Calculated properties

At the MACE-MPA-0 (machine-learned potential) level, Zr3NO (R-3, rhombohedral) shows a lowest optical phonon at the zone centre (negative if imaginary) of 129.6 cm⁻¹.

According to SOGGA, Pb4SbAsBr2 (I-4m2, tetragonal) has a lowest optical phonon at the zone centre (negative if imaginary) of 18.33 cm⁻¹.

At the SevenNet-l3i5 (machine-learned potential) level, SnPt2Ca5 (I4/mcm, tetragonal) shows a lowest optical phonon at the zone centre (negative if imaginary) of 52.63 cm⁻¹.

According to PET-OMat-S (machine-learned potential), NiRuVSi3 (R3m, rhombohedral) has a lowest optical phonon at the zone centre (negative if imaginary) of 118.0 cm⁻¹.

According to GFN1-xTB (tight binding), ordered In0.8Al0.2P0.8Sb0.2 (Imm2, orthorhombic) has a lowest optical phonon at the zone centre (negative if imaginary) of -30.96 cm⁻¹.

At the MACE-MPA-0 (machine-learned potential) level, CrNiPd6 (P4/mmm) (remark: not the ground state) shows a lowest optical phonon at the zone centre (negative if imaginary) of 64.48 cm⁻¹.

At the SevenNet-l3i5 (machine-learned potential) level, Au7Mn2 (P-31m) (remark: not the ground state) shows a lowest optical phonon at the zone centre (negative if imaginary) of 24.87 cm⁻¹.

According to MACE-MPA-0 (machine-learned potential), RuMoSi (P-6m2, hexagonal) has a lowest optical phonon at the zone centre (negative if imaginary) of 108.5 cm⁻¹.

According to PET-MAD-S 1.6 (machine-learned potential), W2InCuS8 (C2/c, monoclinic) has a lowest optical phonon at the zone centre (negative if imaginary) of 50.53 cm⁻¹.

At the SevenNet-l3i5 (machine-learned potential) level, Fe4CrV5 (P4/mmm, tetragonal) shows a lowest optical phonon at the zone centre (negative if imaginary) of 53.64 cm⁻¹.

According to PBEsol, Cu3Pt2Ni (Pmmm, orthorhombic) has a lowest optical phonon at the zone centre (negative if imaginary) of 64.66 cm⁻¹.

According to PET-OMAD-S (machine-learned potential), Au2La3 (P4/mbm, tetragonal) has a lowest optical phonon at the zone centre (negative if imaginary) of -32.64 cm⁻¹.

According to SevenNet-l3i5 (machine-learned potential), WHf4C2N3 (I4mm, tetragonal) has a lowest optical phonon at the zone centre (negative if imaginary) of 41.47 cm⁻¹.

According to PBEsol, RbKBrI (P4/mmm) (-0.8% biaxial strain in the (110) plane) has a lowest optical phonon at the zone centre (negative if imaginary) of 26.54 cm⁻¹, a mean electronic relative permittivity of 2.770 and a long-wavelength refractive index (mean over directions) of 1.664.

At the PET-OMat-S (machine-learned potential) level, Ga3Ir2Mg2 (C2/m, monoclinic) shows a lowest optical phonon at the zone centre (negative if imaginary) of 81.37 cm⁻¹.

At the PBEsol level, HfPo (P63/mmc) shows a lowest optical phonon at the zone centre (negative if imaginary) of 75.67 cm⁻¹.

According to MACE-MPA-0 (machine-learned potential), Sb2RuTiO6 (C2/m, monoclinic) has a lowest optical phonon at the zone centre (negative if imaginary) of -259.4 cm⁻¹.

According to PET-OMAD-S (machine-learned potential), IrTi2 (I4/mcm, tetragonal) has a lowest optical phonon at the zone centre (negative if imaginary) of 77.40 cm⁻¹.

According to PET-MAD-S 1.6+D3(BJ) (machine-learned potential), C12H4F4Br2O2 (P-1) has a lowest optical phonon at the zone centre (negative if imaginary) of 37.24 cm⁻¹.

According to PET-OMat-S (machine-learned potential), Sr6SbP5 (P31m, trigonal) has a lowest optical phonon at the zone centre (negative if imaginary) of 75.07 cm⁻¹.

According to HSE06+D3, CF4 (C2/c) has a lowest optical phonon at the zone centre (negative if imaginary) of 36.61 cm⁻¹.

At the SevenNet-0 (machine-learned potential) level, TlLi2BiCl6 (R-3) shows a lowest optical phonon at the zone centre (negative if imaginary) of 32.85 cm⁻¹.

According to PET-OMAD-S (machine-learned potential), Cu4B4TeSSe6 (P1) has a lowest optical phonon at the zone centre (negative if imaginary) of 61.16 cm⁻¹.

According to PET-OMat-S (machine-learned potential), ZnPb4Se2Te3 (I4mm, tetragonal) has a lowest optical phonon at the zone centre (negative if imaginary) of -99.21 cm⁻¹.

At the PET-OMAD-S (machine-learned potential) level, PbZnTe2 (I-42d) shows a lowest optical phonon at the zone centre (negative if imaginary) of 30.22 cm⁻¹.

According to optB88-vdW, GaBN2 (P-4m2, tetragonal) has a lowest optical phonon at the zone centre (negative if imaginary) of 333.8 cm⁻¹.

At the MACE-MPA-0 (machine-learned potential) level, Mg3AgFe2 (P4/mmm, tetragonal) shows a lowest optical phonon at the zone centre (negative if imaginary) of 68.20 cm⁻¹.

At the PBEsol level, ZnAuLaAs2 (P3m1, trigonal) shows a lowest optical phonon at the zone centre (negative if imaginary) of 43.51 cm⁻¹.

According to vdW-DF-cx, SnCuSb (F-43m, cubic) has a lowest optical phonon at the zone centre (negative if imaginary) of 80.89 cm⁻¹.

At the r2SCAN level, VNbO4 (Pmn21, orthorhombic) shows a lowest optical phonon at the zone centre (negative if imaginary) of 34.45 cm⁻¹.

According to EAM (force field), Ni2PdCo2 (C2/m, monoclinic) has a lowest optical phonon at the zone centre (negative if imaginary) of 121.0 cm⁻¹.

At the PBEsol level, Pb2Mg2SSe3 (P4mm) shows a lowest optical phonon at the zone centre (negative if imaginary) of 32.39 cm⁻¹.